First-principles data

DFT (PBE) gives a (0 0 1)-oriented fcc Ni surface (3.5-Å-thick slab) a mean nearest-neighbour (NN) spacing of 2.403 Å, a film thickness t from the outermost nuclear positions of 1.638 Å and a smallest interatomic separation of 2.403 Å.
DFT (PBE) predicts that the (010) surface of Ga4AlAs5 (Cm) (4.1 Å film) has a mean nearest-neighbour (NN) spacing of 2.434 Å, a film thickness t from the outermost nuclear positions of 2.562 Å and a smallest interatomic separation of 2.423 Å.